Computed values

At the r2SCAN level, an O atom (bonded to 3 In; 3.09 Å from the defect) at an O vacancy (charge 0; the missing O was bonded to 3 In and 1 Zn; nearest metals Zn at 1.7 Å, In at 2.1 Å, In at 2.1 Å, In at 2.6 Å and In at 3.5 Å) in amorphous In-Ga-Zn oxide (In:Ga:Zn = 2:1:1) (remark: such values missed their lab check; a learned potential made the glass) shows an electric quadrupole coupling constant C_Q of the O-17 nucleus of 4.67 MHz and a quadrupolar asymmetry of 0.22. At the r2SCAN level, the Ag_Al defect in 2H-AlN (q = -2) shows an Ag self-force constant along the softest principal axis of 6.8 eV/Å², an Ag self-force constant in the principal direction of intermediate stiffness of 6.8 eV/Å² and an on-site force constant of Ag along the stiffest direction of 8.8 eV/Å². At the LAK on r²SCAN geometries level, an H atom (neighbours In at 1.86 Å (which has 4 O), Zn at 1.87 Å (3 O), Ga at 2.19 Å (3 O); nearest O at 2.68 and 2.73 Å) at an O vacancy holding one H (charge 0; as H on metal; the missing O was bonded to 2 In and 1 Ga; nearest metals Zn at 1.7 Å, Ga at 1.9 Å, In at 2.4 Å, In at 2.5 Å and In at 3.8 Å) in amorphous indium gallium zinc oxide with an atomic ratio of In:Ga:Zn = 1:2:1 (remark: not checked against measurements; a learned potential made the glass; it may ionize in a larger cell; this form is never the stable one in HSE06) shows a ¹H isotropic hyperfine coupling constant of 30.6 MHz, a ¹H A-tensor principal value (smallest by absolute value) of 17.5 MHz, a principal value of A(¹H) with the second-largest magnitude of 18.7 MHz and a principal ¹H hyperfine coupling constant of greatest magnitude of 55.6 MHz. At the B3LYP-D4/C-PCM level, the fourth transition state in the aqueous cleavage of the Si-N bond of Si(OSiH3)2(NH2)-NHSiH3 (a cluster model of silicon oxynitride) by acid hydrolysis with H3O⁺ (3 further explicit waters, etchant at 1 mol/L, associative path; at this point: Si-N breaks) shows a distance between the central Si and the leaving N of 2.560 Å and an absolute value of the imaginary frequency of 122 cm⁻¹. At the rev-vdW-DF2//r²SCAN+rVV10 level, the reaction O-H* + SiH3(nBu) → O-SiH2(nBu)* + H2 (SiH3(nBu) = butylsilane) on methylated amorphous SiO2 with 2.8 Si-CH3/nm² and 1.4 OH/nm² (model of SiOCH) (1.45 nm² surface unit cell) (remark: r2SCAN+rVV10 missed its lab check on barriers; one patch of a glass that a learned potential made; the slab may have a lower form) shows an activation barrier from the adsorbed state of 1.58 eV and an apparent barrier (transition state vs. separated reactants) of 1.02 eV. At the LAK on r²SCAN geometries level, an O atom (neighbours Ga at 1.88 Å (which has 4 O), Ga at 1.91 Å (4 O), Zn at 2.06 Å (4 O), Zn at 2.40 Å (4 O); 2.29 Å from the defect) at an O vacancy (charge 0; the missing O was bonded to 1 In, 1 Ga and 1 Zn; nearest metals Zn at 2.2 Å, In at 2.2 Å, Ga at 2.6 Å, Zn at 3.2 Å and Zn at 3.3 Å) in low-density amorphous structure of InGaZnO4 at 5.53 grams per cubic centimetre (remark: such values missed their lab check; a learned potential made the glass; it may ionize in a larger cell) shows an electric quadrupole coupling constant C_Q of the O-17 nucleus of 2.50 MHz and a quadrupolar asymmetry of 0.15. According to optB88-vdW//rev-vdW-DF2, the decomposition of surface-bound CH2 to surface-bound CH and hydrogen adatom on Ni(111) (remark: the same calculation in rev-vdW-DF2 missed its lab check) has an activation barrier relative to the adsorbed reactant of 0.31 eV. At the ωB97M-V without VV10//ωB97X-D3(BJ) level, gaseous SiClI (name: chloroiodosilylene) shows an electric dipole moment of 0.97 D. At the r²SCAN on r²SCAN+rVV10 geometries level, intact adsorbed hexafluoroacetylacetone (enol) on Ir(111)-(2×2)-O (θ = 1/4, fcc sites) (adsorption density 0.98 nm⁻²) (remark: a bond of the surface opens) shows a work function Φ of the adsorbate/substrate system of 5.73 eV. According to rev-vdW-DF2, Si on S's site in free-standing monolayer 2H-MoS2 (remark: not checked against measurements) has a formation energy when neutral (from diamond-structure Si and α-S) of 3.55 eV. At the LAK on r²SCAN geometries level, SiGe:Sb (F-43m, N_Sb = 8.7×10²⁰ cm⁻³, 3.7% of Si sites) (ordered alloy, periodically repeated neutral dopants, lattice constants fixed at the undoped r2SCAN values, no SOC) (remark: not checked against measurements) shows a root-mean-square matrix element for electron scattering by dopants, multiplied by the cell volume, at wavevector transfer 1.07 Å⁻¹ and 0.12 eV from the band edge of 29 eV Å³. According to LDA, monoclinic P21/c Hf0.5Zr0.5O2 doped with 12.5% Ti on the cation sites (in-plane lattice fixed to the polar phase's (111) plane at 0% biaxial strain, most stable orientation of this phase, one Hf14Zr14Ti4O64 special quasirandom structure) (remark: not checked against measurements) has a direction-averaged clamped-strain static permittivity of 27.9, a strain-clamped static permittivity along the film normal, long axis at ~55° and twofold axis at ~55° to the normal, normal within its acute angle of 25.5, an average ion-clamped dielectric constant ε_∞ of 5.37, a lowest principal low-frequency permittivity at constant strain, electronic plus ionic of 17.8, a middle eigenvalue of the static dielectric tensor at fixed strain of 27.7 and a largest principal static dielectric constant at fixed strain of 38.3.